Ag3Te (P6_3/mmc), (0001) slab, 9.5-Å-thick slab by hybrid DFT (HSE06) -> calculated Eg 0.00 eV
VIr3 (P6_3/mmc), (10-10) slab, 9.4-Å-thick slab by hybrid DFT (HSE06) -> calculated Eg 0.00 eV